Calculated properties

r2SCAN+rVV10//rev-vdW-DF2 gives Pt(CH3)(CO) adsorbed on Si-terminated PtSi(011) (axes b < a < c) (remark: the same calculation in rev-vdW-DF2 missed its lab check; a pose with a barely broken bond is lower; some starts fell apart, so it may be short-lived) a formation energy (against Pt(s), CH4(g), H2O(g) and H2(g)) of 1.92 eV. optB88-vdW//rev-vdW-DF2 gives cyclo[CCCCHCH] adsorbed on Sc/Si-terminated ScSi(010) (axes c < a < b) (remark: the same calculation in rev-vdW-DF2 missed its lab check) a formation energy (against CH4(g) and H2(g)) of 5.83 eV. HISS gives Cl_i defect in amorphous Ga-Zn oxide, cation ratio Ga:Zn = 5:1 (at a site where it rests at charge -1 as a chloride ion, with Cl bonded to Ga at 2.26 Å, Fermi level at the conduction band minimum, against ½Cl2) (remark: a learned potential made the glass; not checked against measurements; one site in one model; includes a lasting rearrangement of the glass) a formation energy (charge -1) of -2.28 eV. RPBE predicts that a surface monovacancy on (310)-oriented bcc Mo (bulk-terminated surface) (remark: not checked against measurements) has a formation energy (against the bulk) of 0.30 eV.